DFT results

When Os at the Mg position (OsMg) in rocksalt MgO (charge -1, spin 1/2, about D4h symmetry, nucleus: Mg with 6 O at 1.90 to 2.13 Å, 4.33 Å from the atom with the most spin, mean of 2 alike) is calculated with HSE06 hybrid DFT, the ²⁵Mg nuclear quadrupole coupling constant is -13.0 MHz, the η is 0.00, the Voronoi atomic spin population ρ is 0.011 electrons, the local s-channel spin population (PAW-sphere projection) is 0.004 electrons, the l = 1 component of the spin population in the atom's PAW sphere is 0.003 electrons and the atomic d spin population ρd (PAW sphere) is 0.001 electrons.